DFT results

HSE06 predicts that 1T-tin(IV) selenide (at a pressure of 3 GPa) has a calculated E_g (direct) of 1.697 eV. Measurements on SnSe2 (CdI2 type, P-3m1) at ambient pressure find a smallest direct gap of 1.97 eV (single crystal, 77 K, allowed direct transitions, optical absorption edge).